According to PBEsol, YbAlB4 (Pbam) has a weighted surface energy of the Wulff shape of 2.221 J/m², a surface area fraction of the dominant form on the equilibrium crystal shape of 30 %, a flatness of the equilibrium crystal shape of 1.23, an elongation of the equilibrium crystal habit of 1.01, a sphericity of the equilibrium crystal shape of 0.91 and an energy of formation for a particle 5 nanometres in size of -0.307 eV atom⁻¹.

According to LDA, HoHfGe (P4/nmm) has a weighted surface energy of the Wulff shape of 1.42 J/m², a surface area fraction of the dominant form on the equilibrium crystal shape of 38 %, a flatness of the equilibrium crystal shape of 1.6, an elongation of the equilibrium crystal habit of 1, a sphericity of the equilibrium crystal shape of 0.89 and an energy of formation for a particle 5 nanometres in size of -0.460 eV atom⁻¹.

According to r²SCAN, Ti$_2$ScN$_3$ (P$\bar{3}$m1, No. 164) has a weighted surface energy of the Wulff shape of 1.458 J/m², a surface area fraction of the dominant form on the equilibrium crystal shape of 100 %, a flatness of the equilibrium crystal shape of 1, an elongation of the equilibrium crystal habit of 1, a sphericity of the equilibrium crystal shape of 0.81 and an energy of formation for a particle 5 nanometres in size of -1.889 eV atom⁻¹.

At the PBEsol level, CuGe$_2$As$_3$ (Cc, No. 9) shows a weighted surface energy of the Wulff shape of 0.708 J/m², a flatness of the equilibrium crystal shape of 1.01, an elongation of the equilibrium crystal habit of 1.02, a sphericity of the equilibrium crystal shape of 0.96 and an energy of formation for a particle 5 nanometres in size of 0.105 eV atom⁻¹.

According to r²SCAN, Fe$_{10}$LuSi$_2$ (C2/m, No. 12) has a weighted surface energy of the Wulff shape of 2.15 J/m², a surface area fraction of the dominant form on the equilibrium crystal shape of 24 %, a flatness of the equilibrium crystal shape of 1, an elongation of the equilibrium crystal habit of 1.036, a sphericity of the equilibrium crystal shape of 0.96 and an energy of formation for a particle 5 nanometres in size of 0.020 eV atom⁻¹.

At the r²SCAN level, Sc2Mg2Hf (P63/mmc) shows a weighted surface energy of the Wulff shape of 1.10 J/m², a surface area fraction of the dominant form on the equilibrium crystal shape of 30 %, a flatness of the equilibrium crystal shape of 1.27, an elongation of the equilibrium crystal habit of 1, a sphericity of the equilibrium crystal shape of 0.93 and an energy of formation for a particle 5 nanometres in size of 0.217 eV atom⁻¹.

According to r²SCAN+U, Cu$_2$Sr$_4$O$_7$ (C2/m, No. 12) has a weighted surface energy of the Wulff shape of 0.74 J/m², a surface area fraction of the dominant form on the equilibrium crystal shape of 47 %, a flatness of the equilibrium crystal shape of 1.148, an elongation of the equilibrium crystal habit of 1.06, a sphericity of the equilibrium crystal shape of 0.83 and an energy of formation for a particle 5 nanometres in size of -2.082 eV atom⁻¹.

According to r²SCAN, GaTi$_4$C$_2$ (P6$_3$/mmc, No. 194) has a weighted surface energy of the Wulff shape of 2.266 J/m², a surface area fraction of the dominant form on the equilibrium crystal shape of 49 %, a flatness of the equilibrium crystal shape of 1, an elongation of the equilibrium crystal habit of 1, a sphericity of the equilibrium crystal shape of 0.93 and an energy of formation for a particle 5 nanometres in size of -0.554 eV atom⁻¹.